Computed values

| compound | symmetry | functional | result |
|---|---|---|---|
| orthorhombic Cu1 In1 Mg2 | Amm2 | r²SCAN | average Bader volume of Mg 7.4 Å³; average Bader volume of Cu 27.6 Å³; average Bader volume of In 34.8 Å³ |
| orthorhombic Co5 Ga6 Mn1 | Immm | r²SCAN | stiffness matrix element C44 115 GPa; stiffness matrix element C55 40.0 GPa; stiffness matrix element C66 112 GPa |